Computed values

We ran transition-state theory on r²SCAN+rVV10 (no better than guessing on published processes) on the initial uptake of MoF6 with no inhibitor on Mo(110), with half a layer of O in threefold hollows (2×1) versus amorphous Si3N4 with 4.3 NH2 and 4.3 NH per nm² (precursor pressure of 10 Pa) (remark: this method missed its lab check on sticking probabilities; first steps on ideal surfaces, not a film's selectivity; one patch of a glass that a learned potential made; the slab has a lower form; this approach missed its lab check on selectivity; uptake on O-covered Mo may be too high) and found that its log10(rate on O-covered Mo / rate on Si3N4) at 250 °C is 0.2, its log10(rate on O-covered Mo / rate on Si3N4) at 400 °C is 1.0 and its log10(rate on O-covered Mo / rate on Si3N4) at 550 °C is 1.3.